Simulation summary

| Crystal | Symmetry | Case | Functional | Result |
|---|---|---|---|---|
| RuWO<sub>4</sub> | - | (100)-cut slab, approximately 10 Å in thickness, {110}-oriented in the parent tetragonal frame, selenium in place of the outermost oxygen | r2SCAN+rVV10 | vacuum work function 4.68 eV |
| Ta2TiC3 | P-3m1 | - | DFT-PBE | heat of formation -0.77 eV/atom |